{"formula": "gas-phase EI fragmentation pathway CF3CHF + e⁻ → C2HF3 + F⁺ + 2e⁻", "case": "parent molecule: 1,2,2,2-tetrafluoroethyl radical", "xc": "B2GP-PLYP-D3(BJ)//ωB97X-D3(BJ)", "remark": "not checked against measurements", "thermochemical threshold energy at 0 K [eV]": 20.23}
{"formula": "Si–O bond-breaking step in the wet etching of SiO2 (modeled by the Si(OSiH3)2(OH)-OSiH3 cluster) by aqueous HF with HCl", "case": "3 more waters included explicitly, 1 mol dm⁻³ etchant with its components already associated, proceeds associatively", "xc": "ωB97M-V/SMD//B3LYP-D4", "remark": "this method missed its lab check", "gas-phase electronic part of the Gibbs energy barrier at 25 °C [kJ/mol]": -23.7, "continuum solvation part of the Gibbs energy barrier at 25 °C [kJ/mol]": 15.1, "zero-point part of the Gibbs energy barrier at 25 °C [kJ/mol]": 11.4, "thermal enthalpy part of the Gibbs energy barrier at 25 °C [kJ/mol]": -1.9, "entropic (-TΔS) part of the Gibbs energy barrier at 25 °C [kJ/mol]": 61.8}
{"formula": "amorphous In-Zn oxide (In:Zn = 2:1)", "case": "O atom (of a hydroxyl; neighbours In at 2.19 Å (which has 7 O), In at 2.29 Å (4 O), In at 2.43 Å (5 O); H at 1.000 Å; 1.0 Å from the defect) at interstitial H (charge -1; as a hydroxyl; nearest metals In at 2.5 Å, Zn at 2.6 Å, In at 2.7 Å, In at 2.9 Å and In at 2.9 Å)", "xc": "r²SCAN ΔSCF", "remark": "a learned potential made the glass; it may ionize in a larger cell; metals trap two of the electrons, and in HSE06 such forms are almost never as stable as charge +1; includes a lasting rearrangement of the glass; without the cell's charged background, about 0.2 eV higher per unit of positive charge", "core-level O 1s binding-energy shift (relative to its element's mean in the defect-free film) [eV]": 0.55}
{"formula": "otherwise H-covered Si(001)-2×1", "case": "reaction AsH2C(CH3)3(g) → AsHC(CH3)3* + H* (dissociative adsorption; AsHC(CH3)3 goes to the Si atom and H to the Ge atom) at the two atoms of one dimer (bare Si and bare Ge), 2.36 nm² cell", "xc": "transition-state theory on HSE06-D3(BJ)//r²SCAN+rVV10", "remark": "r2SCAN+rVV10 missed its lab check on barriers", "log10 of the rate constant of crossing the barrier in s⁻¹ (from the adsorbed state, 400 °C)": 8.4, "log10 of the rate constant of crossing the barrier in s⁻¹ (from the adsorbed state, 600 °C)": 9.4, "log10 of the rate constant of crossing the barrier in s⁻¹ (from the adsorbed state, 800 °C)": 10.1, "log10 of the rate constant of crossing the barrier in s⁻¹ (from the adsorbed state, 1000 °C)": 10.5}
{"formula": "pentatitanium trisilicide (Ti5Si3)", "sg": "P6_3/mcm", "case": "Li diffusing by the vacancy mechanism, occupying the Ti lattice site, associated with a missing Ti atom", "xc": "r2SCAN", "remark": "this method missed its lab check", "activation energy of diffusion at a fixed vacancy concentration [eV]": 2.48}
{"formula": "the reaction N2* → 2 N* on Si-terminated HfSi(210) (axes b < c < a)", "xc": "rev-vdW-DF2", "N-N distance in the transition state (breaking bond) [Å]": 1.82, "magnitude of the transition state's imaginary frequency (rigid slab) [cm-1]": 571, "net Bader charge on the adsorbate in the transition state [e]": -2.60, "zero-point correction to the forward barrier [eV]": -0.06}
{"formula": "interstitial molecular O2 in amorphous In-Ga-Zn-O with In:Ga:Zn of 1:1:4", "xc": "HSE06 (relaxed in HSE06)", "remark": "a learned potential made the glass; not checked against measurements, and a related check on crystals missed", "standard deviation over sites beside voids of the effective correlation energy U [eV]": 0.29}
{"formula": "ReO2(OH) → ReO(OH) + O (gas phase)", "xc": "ωB97M-V//ωB97X-D3(BJ)", "remark": "not checked against measurements", "bond dissociation energy at 0 K [eV]": 6.75}
{"formula": "the gas-phase abstraction MoF6 + SiH3 → MoF5 + SiH3F", "xc": "r²SCAN-D4//ωB97X-D3(BJ)", "remark": "the same calculation in ωB97M-V missed its lab check on transition metals' reaction enthalpies", "reaction enthalpy at 298 K [kJ/mol]": -197.7}
{"formula": "gaseous Co(CO)⁻", "case": "triplet, anion of: carbonylcobalt", "xc": "ωB97M-V//ωB97X-D3(BJ)", "remark": "the singlet is spin-contaminated, so the true gap is probably about twice this; spin-contaminated", "electronic energy of the singlet relative to the triplet [eV]": 0.29}
{"formula": "amorphous SiO2 on amorphous InGaZnO4", "case": "O atom (bonded to 1 Si at 1.67 Å and 2 In at 2.09 to 2.24 Å; 2.7 Å from the defect's centre; 0.3 Å into the amorphous SiO2 from the interface) at an O vacancy with added 2 F (charge 0; 1.3 Å into the amorphous InGaZnO4 from the interface) in a stack", "xc": "r²SCAN ΔSCF on HSE06 geometries", "remark": "atoms' shifts narrowly missed their lab check; one small model of the interface", "core-level O 1s binding-energy shift (relative to the same atom without the defect) [eV]": 0.38}
{"formula": "SiO2(101) (α-cristobalite, 4.9 single SiOH/nm²)", "case": "reaction BuSH → SBu* + H* (by S-H scission, opening one of the surface's Si-O bonds; BuSH = butanethiol), 1.63 nm² surface unit cell", "xc": "r²SCAN+rVV10", "length of the new H-O bond in the product [Å]": 0.97, "length of the new S-Si bond in the product [Å]": 2.17}
{"formula": "bare CoSi2(111), ending in a Si-Co-Si trilayer", "case": "intact adsorbed W(CO)6, coverage 0.91 per nm²", "xc": "r²SCAN on r²SCAN+rVV10 geometries", "remark": "partly dissociated, with a bond stretched by over 18%; at best metastable, as a reacted form is lower", "work function with the adsorbate [eV]": 5.22}
{"formula": "the reactant complex of the gas-phase reaction HfCpCl3 + Si(NH2)4 → Hf(NH2)CpCl2 + SiCl(NH2)3", "case": "singlet; second reactant: a molecular model of an amino group; surface modeled: silicon nitride", "xc": "ωB97X-D3(BJ)", "entropy at 298 K and 1 bar relative to the separated reactants [J/(mol K)]": -204.5, "Hf-N distance (additional bond between the two reactants) [Å]": 2.37, "Hf-N Mayer bond order (additional bond between the two reactants)": 0.43, "total Hirshfeld charge on the first reactant's atoms [e]": -0.35}
{"formula": "amorphous InGaZnO4", "case": "O atom (neighbours Ga at 1.86 Å (which has 4 O), Zn at 1.98 Å (4 O), Zn at 2.24 Å (4 O), In at 2.25 Å (5 O); 2.43 Å from the defect) at an O vacancy (charge +2; the missing O was bonded to 2 In, 1 Ga and 1 Zn; nearest metals Ga at 2.1 Å, In at 2.4 Å, Zn at 2.6 Å, In at 2.8 Å and Zn at 3.2 Å), 1 eV broadening, energy scale calibrated to ZnO's measured peak", "xc": "r²SCAN with a full core hole", "remark": "not checked against measurements; a learned potential made the glass; includes a lasting rearrangement of the glass", "peak cross-section of the O K-edge absorption (1st of 3 peaks) [Mb]": 1.17, "peak cross-section of the O K-edge absorption (2nd of 3 peaks) [Mb]": 0.65, "peak cross-section of the O K-edge absorption (3rd of 3 peaks) [Mb]": 0.34}
{"formula": "an isolated pair of neutral S and W atoms", "case": "lowest electronic state found, spin-unrestricted", "xc": "scalar-relativistic r²SCAN", "expectation value of S² (1.2 Å apart)": 2.01, "expectation value of S² (1.3 Å apart)": 1.00, "expectation value of S² (1.4 Å apart)": 1.01, "expectation value of S² (1.5 Å apart)": 1.01, "expectation value of S² (1.6 Å apart)": 1.01, "expectation value of S² (1.8 Å apart)": 1.01}